Relaxed structures from a DFT study of the aqueous cleavage of the Si-O bond of Si(OH)2F-OSi(OH)3 (a cluster model of SiO2) by F⁻; 6 further explicit waters

They can include metastable forms and fragments. Learned potentials proposed many of the starting structures.

The reactants' complex (2 F, 17 H, 12 O and 2 Si atoms, charge -1, singlet), relaxed in B3LYP-D4 in a continuum of water:
33
pbc="F F F"
O -0.356 -3.029 -1.002
Si -0.591 -1.949 0.185
O -1.158 -2.774 1.471
O -1.635 -0.787 -0.296
O 0.854 -1.256 0.548
Si 1.721 -0.023 1.123
O 2.09 1.027 -0.064
O 1.079 0.728 2.396
F 3.088 -0.673 1.677
F -2.813 0.546 1.476
O 1.668 0.187 -2.549
O -2.17 -1.13 3.344
O -0.963 2.299 1.968
O 0.152 3.016 -0.489
O 1.625 -2.538 -2.723
O -0.851 1.037 -2.221
H 0.372 -2.867 -1.663
H -1.522 -2.233 2.225
H -2.13 -0.241 0.405
H 2.043 0.704 -1.009
H 0.284 1.339 2.264
H 2.109 0.674 -3.261
H 0.716 0.496 -2.547
H -1.456 -0.729 3.862
H -2.454 -0.424 2.698
H -0.696 2.685 1.106
H -1.711 1.673 1.761
H 0.459 3.899 -0.746
H 0.962 2.483 -0.33
H 1.398 -2.793 -3.63
H 1.676 -1.549 -2.736
H -0.615 1.823 -1.682
H -1.177 0.38 -1.561

The products' complex (2 F, 17 H, 12 O and 2 Si atoms, charge -1, singlet), relaxed in B3LYP-D4 in a continuum of water:
33
pbc="F F F"
O 0.78 -2.617 2.116
Si 1.053 -1.015 2.096
O 1.733 -0.589 3.527
O 2.179 -0.528 1.011
O -0.378 -0.267 1.805
Si 0.295 0.798 -2.217
O 1.154 -0.435 -1.444
O -0.723 1.811 -1.367
F -1.003 -0.323 -2.521
F 1.608 1.861 -1.872
O -3.377 1.148 -0.838
O -2.099 -1.279 -0.145
O -0.16 2.326 1.246
O -0.909 -3.715 0.342
O 2.616 2.265 0.695
O 0.473 0.999 -3.863
H 0.175 -3.033 1.442
H 1.286 -0.858 4.343
H 1.862 -0.47 0.068
H 0.714 -1.297 -1.497
H -1.668 1.545 -1.291
H -3.147 0.277 -0.448
H -3.661 1.693 -0.088
H -1.695 -1.053 -1.008
H -1.498 -0.884 0.529
H 0.815 2.449 1.22
H -0.391 2.231 0.289
H 2.349 2.215 -0.245
H -0.453 -3.996 -0.466
H 1.186 1.608 -4.106
H 2.639 1.323 0.961
H -0.333 0.723 1.642
H -1.423 -2.911 0.082

An intermediate (2 F, 17 H, 12 O and 2 Si atoms, charge -1, singlet), relaxed in B3LYP-D4 in a continuum of water:
33
pbc="F F F"
O -1.949 -2.164 -1.493
Si -1.665 -0.615 -1.07
O -2.855 0.277 -1.757
O -1.718 -0.519 0.575
O -0.232 -0.099 -1.608
Si 1.327 0.374 -1.32
O 2.314 0.644 -2.641
O 1.833 0.6 0.251
F 0.88 2.046 -1.383
F 1.865 -1.302 -1.27
O -1.733 2.775 -1.293
O 0.296 -3.456 -0.639
O -1.721 2.016 1.421
O 2.387 -1.523 1.887
O 0.92 2.376 2.04
O -0.216 -2.379 1.894
H -1.203 -2.776 -1.259
H -2.656 1.241 -1.741
H -0.785 2.204 1.684
H 2.791 -0.149 -2.924
H 2.101 -0.203 0.76
H -0.773 2.601 -1.42
H -1.904 3.643 -1.687
H 0.93 -2.757 -0.909
H 0.15 -3.276 0.315
H -1.707 0.404 0.965
H -1.817 2.449 0.546
H 1.462 -1.851 1.997
H 2.634 -1.169 2.754
H 1.246 3.259 1.808
H 1.295 1.769 1.347
H -0.808 -1.68 1.521
H -0.686 -2.761 2.65
